Calculated properties

At the r²SCAN level, the Cu/TaN/Cu via interface, fcc Cu(111) on both sides, with 15 atomic planes of Ta-terminated rock-salt TaN(111) (listed from the bottom up, matched at 13:9:13 surface cells, strained by up to 1.5%, each crystal's close-packed rows turned from the last one's by 14° then 14°, the two leads twinned) (remark: this method missed its lab check; an idealized interface) shows a work of adhesion (between the TaN and the upper Cu) of 4.04 J/m².

According to ωB97X-D3(BJ), gaseous Fe(dmbd)⁺ (quartet, cation of: (2,3-dimethylbutadiene)iron) has a zero-point energy of 3.894 eV.

According to B2GP-PLYP-D3(BJ)//ωB97X-D3(BJ), gas-phase NbF4⁺ production via e⁻ + Nb(SiH3)F4 → NbF4⁺ + SiH3 + 2e⁻ (remark: not checked against measurements) has a thermochemical threshold energy at 0 K of 10.00 eV.

According to r2SCAN ΔSCF, a complex of Si substituting for Hf and a H interstitial in ordered Hf0.5Zr0.5O2 (Pc) (polar orthorhombic phase, Hf and Zr in alternate (001) planes, charge -1, atom: Si with 1 H at 1.40 Å and 3 O at 1.64 to 1.66 Å, part of the defect) (remark: such values missed their lab check; the frozen core may make Si's shifts 10 to 20% too large) has a core-level Si 2p binding-energy shift (relative to Si on Hf's site at charge 0) of -1.59 eV, an initial-state part of the Si 2p shift (relative to Si on Hf's site at charge 0) of -1.56 eV and a final-state (screening) part of the Si 2p shift (relative to Si on Hf's site at charge 0) of -0.03 eV.

According to RPBE ΔSCF on r2SCAN+rVV10 geometries, a C atom (bonded to 4 C) of intact adsorbed tBuCOOH on adsorbate-free Mo(110) (coverage 0.89 per nm²) (remark: not checked against measurements) has a core-level C 1s binding-energy shift (relative to C bonded to 4 C in gaseous tBuCOOH, after adding the adsorbate-free surface's work function) of -1.33 eV.

At the transition-state theory on optB88-vdW//r2SCAN+rVV10 level, the reaction HfI4 → HfI3* + I* at a full inhibitor layer of 3-hexyne (bound by hexyne → C6H9* + ½ H2; 3.4 per nm²), less one molecule per cell, on clean tungsten (110) surface (1.48 nm² cell, gas at 10 Pa) (remark: not checked against measurements; an unconfirmed saddle; with estimated vibrations) shows a log10 of the net rate per site in s⁻¹, ignoring competing reactions (150 °C) of 4.0, a log10 of the net rate per site in s⁻¹, ignoring competing reactions (250 °C) of 3.4 and a log10 of the net rate per site in s⁻¹, ignoring competing reactions (350 °C) of 0.7.

According to r2SCAN+rVV10//rev-vdW-DF2, SiHBr2 adsorbate on Mo3Si(110), Si-terminated (remark: the same calculation in rev-vdW-DF2 missed its lab check) has a formation energy (against HBr(g), SiH4(g) and H2(g)) of -3.01 eV.

According to r2SCAN+rVV10, a ferroelectric Pca2_1 Hf0.5Zr0.5O2(001) film sandwiched between Ti-terminated TiB2(0001) electrodes under short-circuit conditions (8 cation planes thick, ordered alloy, AlB2-type TiB2 strained to fit the film, abrupt single-domain model, polarization counted from cubic fluorite, at the interface that the polarization points toward) (remark: not checked against measurements; the film reconstructed here) has an areal density of contacts from the film's Zr to the electrode's Ti of 13.9 per nm², a shortest length of contacts from the film's Zr to the electrode's Ti of 2.89 Å and a mean length of contacts from the film's Zr to the electrode's Ti of 3.27 Å.

At the r2SCAN+rVV10 level, a free-standing (101) slab of polar orthorhombic (Pca21) HfO2 with 8 cation layers (polar axis c, with 1 × (O replaced by 2 F) on each face per 36 Å² cell) (remark: not checked against measurements; it may have no barrier to the lower form; only metastable) shows a vacuum level at the polarization's positive face minus that at its negative face of -2.34 eV and a change in ionisation energy from the bare film (from the bulk band edge, mean of both faces) of 1.84 eV.

According to B3LYP-D4/C-PCM, aqueous-phase Si–O bond scission by HF + H3O⁺ in the SiO2 model cluster Si(OSiH3)2(OH)-OSiH3 (3 further explicit waters, etchant at 1 mol/L, its parts already together, associative path) (remark: this method missed its lab check) has a Gibbs energy rise at 25 °C (between the two points that set ωB97M-V's barrier) of 75.7 kJ/mol.

According to transition-state theory on rev-vdW-DF2//r2SCAN+rVV10, (diethylamino)trimethylsilane adsorbed on clean copper (111) surface (0.88 nm² cell, gas at 10 Pa) (remark: this method missed its lab check on desorption) has a log10 of the equilibrium fractional coverage by the intact molecule, ignoring reactions (250 °C) of -7.3.

At the ωB97M-V/SMD//B3LYP-D4 level, the second intermediate state on the reaction path for Ga–Sb bond rupture by HCl in water-solvated Ga(OH)2(H2O)-SbH2 (cluster model for GaSb) (3 further explicit waters, etchant at 1 mol/L, its parts already together, a path on which the metal first binds the new group; at this point: with the bond whole and a new group other than water on the metal) shows a Ga-Sb Wiberg bond order (bond to the leaving group) of 0.73, an intrinsic atomic orbital charge on the central Ga of 0.98 e, an intrinsic atomic orbital charge on the leaving Sb of 0.70 e and a Ga-Cl Wiberg bond order (new bond) of 0.84.

At the r2SCAN+rVV10 level, a free-standing (01-12) film of 10 cation layers cut from α (corundum, R-3c) Ga2O3 (indexed on a 5.0 × 5.0 × 13.4 Å cell, bare) (remark: not checked against measurements) shows a mean bond length in cation layer 1 (counted from the surface, mean of both faces) of 1.941 Å, a mean bond length in cation layer 2 (counted from the surface, mean of both faces) of 1.994 Å, a mean bond length in cation layer 3 (counted from the surface, mean of both faces) of 1.976 Å, a mean bond length in cation layer 4 (counted from the surface, mean of both faces) of 1.983 Å and a mean bond length in cation layer 5 (counted from the surface, mean of both faces) of 1.985 Å.

At the scalar-relativistic CCSD(T) level, the isolated neutral Cr–Ir diatomic system (lowest electronic state found, classical scattering by the repulsive part of the potential, by centre-of-mass energy) (remark: not checked against measurements) shows a momentum-transfer cross section (at 100 eV) of 3.99 Å², a momentum-transfer cross section (at 300 eV) of 2.65 Å², a momentum-transfer cross section (at 1000 eV) of 1.55 Å² and a momentum-transfer cross section (at 3000 eV) of 0.852 Å².

At the B2GP-PLYP-D3(BJ)//ωB97X-D3(BJ) level, the EI fragmentation OsS + e⁻ → S⁺ + Os + 2e⁻ in the gas phase (remark: not checked against measurements; includes a large, rough spin-orbit shift) shows a thermochemical threshold energy at 0 K of 14.38 eV.

According to HSE06, oxygen-vacancy–fluorine complex near the interface of an amorphous HfO2 film on amorphous InGa3Zn2O8 (6.3 Å into the amorphous InGa3Zn2O8 from interface 1) (remark: one site in one model; includes a wider rearrangement of the stack; not checked against measurements) has a binding energy (positive if bound) relative to interstitial F 5.4 Å into the amorphous InGa3Zn2O8 (Fermi level at the CBM of amorphous InGa3Zn2O8) of 1.65 eV.

At the rev-vdW-DF2 level, SiH4 on Si-terminated C54 TiSi2(111) with 8.8 preadsorbed Si atoms per nm² (1.36 nm² cell) (remark: this method missed its lab check on clean surfaces) shows an adsorption energy (negative if bound) of -0.22 eV.

According to HSE06 at r2SCAN's lattice, a complex of B substituting for Ga and Mg substituting for Ga in hexagonal GaN (charge -1, C1 symmetry, local vibrational mode: the 3rd highest of 8) (remark: may lie within the host's longitudinal optical band) has a harmonic wavenumber of 763 cm-1.

At the B2GP-PLYP-D3(BJ)//ωB97X-D3(BJ) level, dissociative electron attachment to gas-phase MoOCl(NH2) yielding MoO(NH2)⁻ + Cl (remark: not checked against measurements; a ground state's spin is unsure; spin-contaminated) shows a thermochemical threshold energy at 0 K of 3.64 eV.

At the LDA level, polar orthorhombic (Pca21) ZrO2 with La on 3.12% of the cation sites, Y on 3.12% of the cation sites and compensating vacancies on 1.56% of the O sites (stress-free, one quasi-random Zr30LaYO63 cell, single domain, axis 1 the long one and 3 along the polarization as counted from fluorite) (remark: not checked against measurements) shows an elastic constant C44 of 82 GPa, an elastic constant C55 of 84 GPa and an elastic constant C66 of 115 GPa.

At the PBEsol ΔSCF on HSE06 geometries level, a Hf atom (bonded to 5 O at 1.97 to 2.17 Å; 2.3 Å from the defect's centre; 1.2 Å into the monoclinic HfO2 from the interface) at an O vacancy (charge +2; 0.5 Å into the monoclinic HfO2 from the interface) in a stack of amorphous SiO2 with a monoclinic HfO2(001) overlayer (remark: atoms' shifts narrowly missed their lab check; one small model of the interface; atoms move off their sites; the frozen core made Hf's shifts 21% too large in test molecules) shows a core-level Hf 4f binding-energy shift (relative to the same atom without the defect) of 0.70 eV, an initial-state part of the Hf 4f shift (relative to the same atom without the defect) of 0.72 eV and a final-state (screening) part of the Hf 4f shift (relative to the same atom without the defect) of -0.02 eV.

According to optB88-vdW//rev-vdW-DF2, the reaction CCHCHC(CH)CHC* → CCHCHC(C)CHC* + H* on Ru(0001) (remark: not checked against measurements) has a reaction energy (each species adsorbed separately) of -0.18 eV.

At the r2SCAN ΔSCF on r2SCAN+rVV10 geometries level, a Cl atom (no bond to the surface; accepting 3 H bonds from N) of reacted HCl (split into Cl (with no bond to the surface) and H (on N)) on AlN(0001) with NH3 adsorbed on a quarter of the first-layer Al atoms and NH2 on all the others (coverage 1.00 per nm²) (remark: not checked against measurements; the slab has an unscreened polarization field; other products may be lower) shows a core-level Cl 2p3/2 binding-energy shift (relative to Cl bonded to H in gaseous HCl) of -6.62 eV, an initial-state part of the Cl 2p3/2 shift (relative to Cl bonded to H in gaseous HCl) of -4.21 eV and a final-state (screening) part of the Cl 2p3/2 shift (relative to Cl bonded to H in gaseous HCl) of -2.41 eV.

According to ωB97X-D3(BJ), the transition state of the gas-phase protolysis Rh(C2H4)2Cp + HI → Rh(C2H4)2I + CpH (singlet path) has a magnitude of the imaginary frequency of 340 cm-1 and a total Hirshfeld charge on the first reactant's atoms of 0.51 e.